Simulation summary

Compound, Space group, Method, Result
rutile VO₂, P4₂/mnm, DFT (PBE), density of states within about 0.4 eV of the Fermi level 0.545 states/eV per atom; spin polarisation near the Fermi level 85.41 %; largest spin moment on one atom 1.051 μB
Li18Sn5Si3, P3m1, r2SCAN meta-GGA, density of states within about 0.4 eV of the Fermi level 0.208 states/eV per atom